- Y2ScInN4 (space group Cmmm): HSE06 volume 13.3 Å3/atom